[DFT-HSE06] wurtzite GaN (space group P63mc), S-Mn pair (SN–MnGa), charge 0, spin 5/2, about Cs symmetry, nucleus: Ga with 4 N at 1.91 to 1.96 Å, 3.22 Å from the atom with the most spin, mean of 2 alike (remark: the isotropic part lacks core polarization): isotropic hyperfine parameter a(⁶⁹Ga) = 10.4 MHz, ⁶⁹Ga anisotropic hyperfine parameter b (A∥ = a + 2b) = 0.74 MHz
[PBEsol on HSE06 geometries] cubic GaP, H-Zn pair (H_i–Zn_Ga), charge -1, spin 1/2, about Cs symmetry, nucleus: Ga with 4 P at 2.37 to 2.58 Å, with the most spin (remark: this charge is never the stable one; the isotropic part lacks core polarization): isotropic hyperfine parameter a(⁶⁹Ga) = 1478 MHz, ⁶⁹Ga anisotropic hyperfine parameter b (A∥ = a + 2b) = 48.5 MHz
[r²SCAN on HSE06 geometries] β-Ga2O3 (space group C2/m), Se on O's site, charge +1, spin 1/2, on the O site with 3 Ga at a mean 1.91 Å, about C1 symmetry, nucleus: Ga with 5 O at 1.91 to 2.07 Å and 1 Se at 2.51 Å, 2.51 Å from the atom with the most spin (remark: this charge is never the stable one; the isotropic part lacks core polarization; in a test radical the isotropic part was over 25% off the all-electron value): isotropic hyperfine parameter a(⁶⁹Ga) = 23.7 MHz, ⁶⁹Ga anisotropic hyperfine parameter b (A∥ = a + 2b) = 10.8 MHz
[DFT-HSE06] rutile SnO2 (space group P42/mnm), F on O's site next to Ga on Sn's site, charge +1, spin 1/2, about Cs symmetry, nucleus: Ga with 5 O at 1.89 to 2.18 Å, part of the defect, 2.18 Å from the atom with the most spin (remark: the isotropic part lacks core polarization): isotropic hyperfine parameter a(⁶⁹Ga) = -33.6 MHz, ⁶⁹Ga anisotropic hyperfine parameter b (A∥ = a + 2b) = -0.93 MHz
[DD-PBE0 on HSE06 geometries] ZB GaAs, Ti interstitial (Ti_i), charge +1, spin 3/2, about Td symmetry, nucleus: Ga with 4 As at 2.45 to 2.46 Å, 4.71 Å from the atom with the most spin, mean of 12 alike (remark: the isotropic part lacks core polarization): isotropic hyperfine parameter a(⁶⁹Ga) = 10.8 MHz, ⁶⁹Ga anisotropic hyperfine parameter b (A∥ = a + 2b) = 0.32 MHz
[PBEsol on HSE06 geometries] ordered Hf0.5Zr0.5O2 (space group Pc), N-Ga pair (NO–GaHf), polar orthorhombic phase, Hf and Zr in alternate (001) planes, charge +3, spin 1/2, on the O site with 1 Hf and 2 Zr at a mean 2.11 Å, about C1 symmetry, nucleus: Ga with 4 O at 1.84 to 1.97 Å and 1 N at 1.93 Å, part of the defect, 1.93 Å from the atom with the most spin (remark: the isotropic part lacks core polarization): isotropic hyperfine parameter a(⁶⁹Ga) = 190 MHz, ⁶⁹Ga anisotropic hyperfine parameter b (A∥ = a + 2b) = 14.7 MHz